Te on the Cl site (Te_Cl) in thallium hexachloroplatinate (space group Fm-3m) (site fraction 1/24) was studied in DFT (PBEsol), where its total spin moment per cell equals 1 μ_B and its largest on-site spin moment equals 0.412 μ_B.

O on the N site (O_N) in a sheet of AtHfN (site fraction 1/8) was studied in HSE06 hybrid DFT (remark: doubtful), where its total spin moment per cell equals 0.000 μ_B and its largest on-site spin moment equals 0.000 μ_B.

A neutral Sn vacancy (V_Sn) in berndtite (tin disulfide) (space group P-3m1) (supercell size: 27 atoms) was studied in HSEsol, where its total spin moment per cell equals 4 μ_B and its largest on-site spin moment equals 0.403 μ_B.

Within r2SCAN meta-GGA, Fe on the Sn site (Fe_Sn) in orthorhombic strontium stannate (space group Pnma) (site fraction 1/8) is found to have a total spin moment per cell of 4 μ_B and a largest on-site spin moment of 3.321 μ_B.

N substituting for O (next to 1 H and 1 S) in H2CoSO5 (space group C2/c) (5% N) was studied in OFR2, where its total spin moment per cell equals 13 μ_B and its largest on-site spin moment equals 2.796 μ_B.

Within DFT-LDA, Ta on the Hf site (Ta_Hf) (site 3 of 4) in ordered HfS0.25Se1.75 (space group Pm) (site fraction 1/8) (remark: doubtful: the moment doesn't fit the electron count, so bands are partly filled on this k-mesh) is found to have a total spin moment per cell of 0.553 μ_B and a largest on-site spin moment of 0.210 μ_B.

Sb substituting for S in K2MoO2S2 (space group C2/c) (1 in 8) was studied in SOGGA (remark: doubtful: the moment doesn't fit the electron count, so bands are partly filled on this k-mesh), where its total spin moment per cell equals 0.500 μ_B and its largest on-site spin moment equals 0.103 μ_B.

Within DFT-LDA, N on the O site (N_O) (next to 1 Mg and 3 Sn) in Mg3O6Sn2Zn (space group Pm) (site fraction 1/24) (remark: doubtful: the moment doesn't fit the electron count, so bands are partly filled on this k-mesh) is found to have a total spin moment per cell of 0.778 μ_B and a largest on-site spin moment of 0.295 μ_B.

Within r2SCAN meta-GGA, Pb on the In site (Pb_In) (6-fold site) in barium indate (space group Ima2) (site fraction 1/8) (remark: doubtful) is found to have a total spin moment per cell of 0.111 μ_B and a largest on-site spin moment of 0.021 μ_B.

Within DFT (PBEsol), Nb on the Si site (Nb_Si) (site 1 of 2) in silica (space group C2/c) (site fraction 1/18) is found to have a total spin moment per cell of 1 μ_B and a largest on-site spin moment of 0.442 μ_B.

Within DFT (PBEsol), O on the Cl site (O_Cl) (6-fold site) in ordered TlCl0.6Br0.4 (space group C2/m) (with 16.7% oxygen) is found to have a total spin moment per cell of 1 μ_B and a largest on-site spin moment of 0.355 μ_B.

Within LDA+U, Se on the Cl site (Se_Cl) (site 1 of 3) in CaCl6CsMn (space group C2) (site fraction 1/18) is found to have a total spin moment per cell of 11 μ_B and a largest on-site spin moment of 4.341 μ_B.